Simulation summary

PET-OMAD-S (machine-learned potential) predicts that Mg2Sc2Pd in I4/mmm has an elastic constant C44 of 45.07 GPa, a Poisson's ratio from the Hill-averaged bulk and shear moduli of 0.288, a polycrystalline longitudinal sound velocity of 4.904 km/s, a transverse wave speed c_T in a polycrystalline solid of 2.676 km/s and a θ_D from the mean sound velocity of 323.7 K.
r2SCAN gives GeSi3Ta2 in P4mm an electrical resistivity at 300 K of 10.6 micro-ohm cm. Measurements on TaGe0.5Si1.5 (alloy, P6222) find a resistivity of 73 μΩ cm (298 K).
HSE06 gives Ga2InN4Sc in R-3m (-2.4% (0001) biaxial strain) a calculated smallest direct gap of 3.180 eV.
PBEsol gives Sr2H3Br in P-3m1 (on the lattice of Ba2H3Br) an ε(0) of 24.5.
r2SCAN predicts that YHgNS in R-3m has a hole conductivity effective mass (directional harmonic mean) of 0.302 m₀.
LDA predicts that NiPt2Sc in P4/mmm (remark: without LO-TO splitting) has a highest phonon wavenumber at q = 0 (without LO–TO splitting) of 275 cm⁻¹.
HSE06 predicts that PdAuIn2 in P4/mmm (at 15 GPa) has a frequency of the lowest Γ-point optical mode (negative values denote imaginary frequencies) of 80.64 cm⁻¹.
GAM predicts that GePb3Sn2 in P3m1 has a ΔE_f of 0.24 eV per atom.
mBEEF predicts that rock-salt YS in Fm-3m has an average DOS within approximately ±0.4 eV of the Fermi level of 0.434 states/eV per atom.
HSE06 gives GePb3Se8 in P2/m a calculated electronic band gap of 0.00 eV.
r2SCAN gives AgMgPt6 in Fm-3m a volume per atom of 15.4 Å^3/atom.
OFR2 predicts that WAl3 in P4/mmm (remark: doubtful) has an average DOS within approximately ±0.2 eV of the Fermi level of 0.483 states/eV per atom and a mean magnitude of the group velocity on the Fermi surface of 5.800 10⁵ m/s.